{"formula": "triclinic Zn₂FeNpO₆", "sg": "P1̄", "xc": "r2SCAN+U", "spontaneous magnetization [T]": 0.49}
{"formula": "monoclinic Na₃Cr₂VO₆", "sg": "C2/m", "xc": "r2SCAN+U", "spontaneous magnetization [T]": 0.38}
{"formula": "monoclinic Ba₈ZnGa₂", "sg": "C2/m", "xc": "DFT-r2SCAN", "spontaneous magnetization [T]": 0.023, "spin polarization P at the Fermi energy [%]": 40}
{"formula": "CoAlAm3S7", "sg": "P63", "xc": "DFT-r2SCAN", "spontaneous magnetization [T]": 0.86, "spin polarization P at the Fermi energy [%]": 100}
{"formula": "orthorhombic Na₃TcCl₈", "sg": "C222", "xc": "r2SCAN+rVV10", "spontaneous magnetization [T]": 0.077, "spin polarization P at the Fermi energy [%]": 100}
{"formula": "tetragonal V₄Ru₅Ge", "sg": "P4/mmm", "xc": "DFT-r2SCAN", "spontaneous magnetization [T]": 0.29, "spin polarization P at the Fermi energy [%]": 71}
{"formula": "orthorhombic Ni₅PdPt₆", "sg": "Immm", "xc": "DFT-r2SCAN", "spontaneous magnetization [T]": 0.51, "spin polarization P at the Fermi energy [%]": -61}
{"formula": "monoclinic Ag₃UI₂F₆", "sg": "C2/m", "xc": "r2SCAN+U", "spontaneous magnetization [T]": 0.044}
{"formula": "Ca6Pd2N", "sg": "P21/c", "xc": "DFT-r2SCAN", "spontaneous magnetization [T]": 0.015, "spin polarization P at the Fermi energy [%]": -10}
{"formula": "NiRhPt6", "sg": "P4/mmm", "xc": "DFT-r2SCAN", "spontaneous magnetization [T]": 0.40, "spin polarization P at the Fermi energy [%]": -28}
{"formula": "C12H24Ca2N6NiO24", "sg": "P-1", "xc": "r2SCAN+U+rVV10", "spontaneous magnetization [T]": 0.036}
{"formula": "orthorhombic Fe₁₃Co₃", "sg": "Amm2", "xc": "DFT-r2SCAN", "spontaneous magnetization [T]": 2.52, "spin polarization P at the Fermi energy [%]": -48}
{"formula": "monoclinic Cu₃Mo₂O₈(OH)₂", "sg": "P2₁/c", "xc": "r2SCAN+U", "spontaneous magnetization [T]": 0.056}
{"formula": "rhombohedral RaCo₂(PO₄)₂", "sg": "R3̄", "xc": "r2SCAN+U", "spontaneous magnetization [T]": 0.43}
{"formula": "tetragonal Mn₅Al₂SiB₂", "sg": "P4/mbm", "xc": "DFT-r2SCAN", "spontaneous magnetization [T]": 0.94, "spin polarization P at the Fermi energy [%]": -62}
{"formula": "monoclinic V₃SI₃Br₄", "sg": "Cm", "xc": "r2SCAN+U+rVV10", "spontaneous magnetization [T]": 0.22}